DFT results

orthorhombic ordered Si<sub>0.5</sub>Ge<sub>0.125</sub>Sn<sub>0.375</sub> (No. 25), under biaxial strain of -0.8% in the (010) plane by rVV10 → volume 26 Å³ per atom
rhombohedral Au<sub>3</sub>Na<sub>2</sub>KSb<sub>2</sub> (No. 166) by r²SCAN → volume 27 Å³ per atom